1. monoclinic Au2 In1 Te3 (Cc): r2SCAN, for the best-conducting or the mean polarisation (remark: above a zero of ε1 at 1.31 eV that is too damped to count) energy of the lowest plasmon for the best-conducting or the mean polarisation 12.81 eV
2. monoclinic B4 Co1 Mn3 (Pm): r2SCAN, for the best-conducting or the mean polarisation (remark: above a zero of ε1 at 0.53 eV that is too damped to count) energy of the lowest plasmon for the best-conducting or the mean polarisation 10.60 eV